Computed values

4H-CSi (No. 186), Si-H pair (Si_C–H_i), 4H polytype, charge 0, spin 1/2, on the hexagonal site of C, about Cs symmetry, nucleus: Si with 4 C at 1.87 to 1.89 Å, 6.48 Å from the atom with the most spin
functional: HSE06
remark: this charge is never the stable one; the isotropic part lacks core polarization
²⁹Si a_iso: -19.2 MHz
anisotropic ²⁹Si hyperfine constant b (A∥ = a + 2b): -1.50 MHz